First-principles data

| Crystal | Space group | System | Functional | Calculated E_gap [eV] | lab value |
|---|---|---|---|---|---|
| MgTe | R3m | under 0.5 GPa | HSE06 | 3.35 | MgTe (phase not stated) at ambient pressure: band gap 3.49 eV |